Computed values

PBE0 run on SnGeSi8 (Imm2), +2% uniaxial strain along [001] finished: calculated smallest direct gap = 1.609 eV
TPSS run on ordered Cs1.5K0.5AgSb (#6) finished: directionally averaged hole effective mass (harmonic mean) = 1.919 m_0
DFT-r2SCAN run on KHg4Bi3 (#123), (001)-plane biaxial strain: -1.5% (remark: doubtful) finished: N(E) within ~0.2 eV of EF = 0.380 states/eV per atom
DFT-r2SCAN run on SrSi4O9 (#5) finished: Voigt–Reuss–Hill shear modulus = 83.78 GPa, Young's modulus (Voigt–Reuss–Hill average) = 213.5 GPa, isotropic Poisson ratio (VRH) = 0.274, longitudinal wave speed cL in a polycrystal = 8.498 km s⁻¹, polycrystalline transverse sound velocity = 4.739 km s⁻¹
DFT-PBEsol run on CuMgSe2 (#36) finished: N(E) within ~0.2 eV of EF = 0.370 states/eV per atom
TM run on Pd2AsTe3 (#164) finished: heat of formation = -0.26 eV atom⁻¹
PBEsol+SOC run on Co3AuN (#115) (remark: not the ground state) finished: calculated band gap Eg = 0.00 eV
DFT-HSE06 run on SrIr2SiGe (I4mm) finished: lowest zone-center optical phonon frequency (negative if imaginary) = 128.2 cm-1
CHGNet 0.3.0 (machine-learned potential) run on Ge3Si (P21/m), -1% biaxial strain in the (001) plane finished: volume = 22.7 Å3/atom
DFT-r2SCAN run on Sc3TiO (#221) (remark: not the ground state; doubtful: differences from other cells or methods may come from unequal k-meshes, smearings or other settings) finished: highest spin magnetic moment among all atomic sites = 1.707 μB
DFT (LDA) run on Sc3Sb2Se (#71) finished: N(E) within ~0.2 eV of EF = 0.401 states/eV per atom
WC run on ordered CdS0.5Te0.5 (#26) finished: volume = 29.0 Å3/atom